DFT results

Compound  Space group  System  Functional  Remark  Result
4H-SiC  P63mc  N–H complex (N_C–H_i), at a cubic (k) C lattice site, total spin moment 0 μB in the +2 charge state and 1 μB in the +1 charge state  r²SCAN + one-dimensional multiphonon theory with HSE06 coupling  a lower electronic state was found; it has rearranged away from the named sites; one charge is never the lowest (negative U); the pair isn't bound at some charges; one vibration describes it poorly; the carrier changes its orbital on the way; such values missed their lab check badly, and real capture can be far faster  direct nonradiative multiphonon hole capture cross section at T = 300 K, initial charge state +1 3.1e-21 cm²
monoclinic HfO2  P21/c  substitutional Rh on the Hf site (Rh_Hf), total spin moment of 0 μB in the -1 charge state and 1 μB in the -2 charge state  r²SCAN + one-dimensional multiphonon theory with HSE06 coupling  the carrier changes its orbital on the way; from an extrapolated curve; such values missed their lab check badly, and real capture can be far faster  direct multiphonon-emission cross section for conduction-band electron capture at 300 K, q = -1 3.9e-17 cm²
wurtzite GaN  P63mc  Re on Ga's site, net spin 1 μB at charge +1 and 0 μB at charge 0  DD-r²SCAN + one-dimensional multiphonon theory with HSE06 coupling  other routes probably dominate; such values missed their lab check badly, and real capture can be far faster  direct multiphonon-emission cross section for conduction-band electron capture at 300 K, q = +1 1.4e-18 cm²
beta-Si3N4  -  substitutional P on the Si site (P_Si), total magnetic moment 1 μB for q = 0 and 0 μB for q = -1, metastable configuration at q = 0  r²SCAN + one-dimensional multiphonon theory with HSE06 coupling  one charge is never the lowest (negative U); it has rearranged away from the named sites; one vibration describes it poorly; near or past the s-wave limit, so it only shows fast capture; such values missed their lab check badly, and real capture can be far faster  direct multiphonon-emission cross section for conduction-band electron capture at 300 K, q = 0 1.9e-13 cm²
alpha-quartz SiO2  -  substitutional F on the O site (F_O), total magnetic moment 1 μB for q = 0 and 0 μB for q = -1, metastable configuration at q = 0  HSE06 + one-dimensional multiphonon theory  one charge is never the lowest (negative U); it has rearranged away from the named sites; one vibration describes it poorly; near or past the s-wave limit, so it only shows fast capture; such values missed their lab check badly, and real capture can be far faster  direct multiphonon-emission cross section for conduction-band electron capture at 300 K, q = 0 4.6e-13 cm²; direct multiphonon-emission cross section for conduction-band electron capture at 150 K, q = 0 6.5e-13 cm²; direct multiphonon-emission cross section for conduction-band electron capture at 450 K, q = 0 3.7e-13 cm²; nonradiative electron capture coefficient at 300 K, direct multiphonon emission, for a center initially in charge state 0 7.7e-06 cm³/s; apparent activation energy for thermally activated electron capture, from σ_n(T) near 300 K, capture at charge 0 -0.01 eV
alpha-Al2O3  R-3c  P on Al's site, net spin 1 μB at charge +1 and 0 μB at charge 0  HISS + one-dimensional multiphonon theory with HSE06 coupling  one charge is never the lowest (negative U); other routes probably dominate; such values missed their lab check badly, and real capture can be far faster  direct multiphonon-emission cross section for conduction-band electron capture at 300 K, q = +1 9.7e-19 cm²